DFT results

When the gas-phase ligand exchange ZrF4 + Al(N(CH3)2)3 → Zr(N(CH3)2)F3 + Al(N(CH3)2)2F is calculated with r2SCAN-D4//ωB97X-D3(BJ) (remark: not checked against measurements), the H(products) − H(reactants) at 298 K is -3.1 kJ mol⁻¹. When the reaction CH3* + H* → CH4(g) (recombinative desorption) at neighbouring atoms of two dimers in one row (Ge-CH3 and Sn-H) on otherwise H-covered Ge(001)-2×1 (2.56 nm² cell) is calculated with HSE06-D3(BJ)//r2SCAN+rVV10 with a ωB97M-V cluster correction (remark: not checked against measurements), the ΔE to the non-interacting products (reaction energy) is 1.04 eV, the ΔE(ads. products), pre-desorption reaction energy is 0.84 eV and the energy cost of desorbing the gaseous product from the surface is 0.20 eV.